Computed values

Crystal & System & Theory & Remark & Energy of adsorption, negative when adsorption is favorable [eV] \\
\hline
SiH3Me adsorbed on α-cristobalite SiO2(101) with 4.9 single silanols per nm² & 0.61 intact molecules per nm² & ωB97M-V//r²SCAN+rVV10 & the same calculation in r2SCAN+rVV10 missed its lab check & -0.32 \\